First-principles data

1. tetragonal Rb₃Cu₂Br₂Cl₅ [I4/mmm, tetragonal]: r2SCAN+U+rVV10 rubidium 4p occupation number per atom 6.0, rubidium 4p band centre (filled states only, Fermi level at zero) -9.29 eV, copper 3d occupation number per atom 9.5, copper 3d band centre (filled states only, Fermi level at zero) -3.37 eV, bromine 4p occupation number per atom 5.6, bromine 4p band centre (filled states only, Fermi level at zero) -1.69 eV
2. As2Se2Cl [P-1]: r2SCAN+rVV10 electron DOS effective mass 2.1 m_0, CB effective density of states at 300 K 7.8e+19 per cm³, ΔE to next CB 0.14 eV, m_h* 1.1 m_0, m_h* (DOS) 2.3 m_0, 300 K effective density of valence-band states N_V 8.6e+19 per cm³
3. cubic Ba₂ZnPtO₆ [Fm3̄m, cubic]: r2SCAN average volume of barium atoms by Bader partitioning 21.0 Å³, average volume of zinc atoms by Bader partitioning 8.3 Å³, average volume of platinum atoms by Bader partitioning 10.9 Å³, average volume of oxygen atoms by Bader partitioning 11.9 Å³
4. monoclinic Eu₂O₂(SO₄) [C2/c, monoclinic]: HSE06 computed smallest direct band-gap energy E_g,dir 2.90 eV
5. tetragonal FePd₆Bi [P4/mmm, tetragonal]: r2SCAN rigidity modulus 51.0 GPa, Young's modulus E 138 GPa, negative ratio of transverse to axial strain 0.36, theoretical density 11.9 g/cm3, bulk modulus B 160 GPa, A^U 0.34
6. monoclinic Ca₃Zr₂NbN₆ [C2/m, monoclinic]: r2SCAN absorptive part of the interband relative permittivity at 0.5 eV 2.4, absorptive part of the interband relative permittivity at 0.75 eV 0.90, absorptive part of the interband relative permittivity at 1 eV 0.51, absorptive part of the interband relative permittivity at 1.25 eV 0.16, absorptive part of the interband relative permittivity at 1.5 eV 0.06, absorptive part of the interband relative permittivity at 2 eV 0.33
7. orthorhombic Hf₃Pt₄Si₄ [Immm, orthorhombic]: r2SCAN d_NN(Pt–Si) 2.35 Å, d_NN(Hf–Si) 2.77 Å
8. triclinic CsPu₂O₆ [P1̄, triclinic]: r2SCAN+U ΔH_f -2.7 eV per atom
9. monoclinic Y₂Ir₂Al [C2/c, monoclinic]: r2SCAN (remark: metallic, and in good metals electrons carry most of the heat) B/G 3.21, v_l 4.26 km/s, S-wave velocity V_S 2.00 km/s, average sound velocity 2.25 km/s, T_D 245 K, minimal lattice thermal conductivity (k_min) 0.62 W/m·K
10. orthorhombic Gd₇YO₁₂ [I2₁2₁2₁, orthorhombic], Gd-155 Moessbauer spectrometry: r2SCAN average Mössbauer isomer shift (IS) referenced to a source in a matrix of SmPd₃ 0.50 mm/s
11. Pd2Au8Sn [C2/m]: r2SCAN D(E_F) with spin-orbit interaction 0.36 per eV per atom
12. orthorhombic MgHf₆Rh₅ [Immm, orthorhombic]: r2SCAN real part of the relative permittivity at 633 nm -2.2, Im(ε) at 633 nm 13
13. monoclinic Ba₂PmMoO₆ [C2/m, monoclinic]: r2SCAN+U shifted to the HSE06 gap refractive index n in the crystallographic c direction at λ = 589 nm 2.26, RI at 589 nm (along b) 2.27, n(589 nm) for E ⊥ bc 2.31
14. triclinic CdAlCl₄ [P1̄, triclinic]: r2SCAN + SOC VB spin splitting 0.00 meV, spin-splitting parameter α of the valence band 0.00 eV Å, energy separation of the spin-split conduction bands 0.00 meV, spin-splitting coefficient α for conduction electrons 0.00 eV Å
15. cubic Cu₃V₄O₁₂ [Im3̄, cubic]: r2SCAN+U Drude plasma energy ħΩ_p 1.96 eV, rms electron group velocity at E_F 2.58 ×10⁵ m/s, interconnect figure of merit ρλ 35.1 ×10⁻¹⁶ Ω m², spin polarization of the current -100 %
16. Sc3In2Ga [P4/mmm]: r2SCAN elastic stiffness constant C11 101 GPa, elastic stiffness constant C12 58.0 GPa, elastic stiffness constant C13 61.3 GPa, elastic stiffness constant C33 115 GPa, elastic stiffness constant C44 62.8 GPa, elastic stiffness constant C66 52.2 GPa